dissociation of adsorbed cyclo[CCCH(O)CHCH] into cyclo[CCCCH(O)CH]* and H* on Ru(10-15) by r2SCAN+rVV10//rev-vdW-DF2 (remark: not checked against measurements) → reaction energy (each species adsorbed separately) 0.00 eV